Calculations on cubic Pd3BaS4 in No. 223 with r2SCAN yield an optical dielectric constant (real part, 633 nm) of 6.3 and an imaginary dielectric function ε2(633 nm) of 11.
With r2SCAN, we obtain for tetragonal Zn2PdMg in No. 139 an optical dielectric constant (real part, 633 nm) of -6.4 and an imaginary dielectric function ε2(633 nm) of 21.